DFT results

formula & functional & remark & log10 of the forward rate coefficient in s⁻¹ at 200 °C & log10 of the forward rate coefficient in s⁻¹ at 300 °C & log10 of the forward rate coefficient in s⁻¹ at 400 °C \\
\hline
reaction Hf(NH2)Cp2Cl2* → HfCp2(NH)Cl2* + H* on Hf/N-terminated HfN(100) & harmonic transition-state theory on RPBE//rev-vdW-DF2 & an adsorbate's ring lies on the surface, and has nearly left its metal & 2.6 & 4.3 & 5.5 \\